DFT results

hybrid DFT (HSE06) gives Ta3O6N (Cm, No. 8) a calculated smallest direct gap of 3.74 eV.